the gas-phase dissociative electron attachment e⁻ + Rh(CO)(PMe3) → Rh(PMe3)⁻ + CO was studied in r²SCAN-D4//ωB97X-D3(BJ) (remark: not checked against measurements), where its thermochemical threshold at 0 K equals 1.58 eV.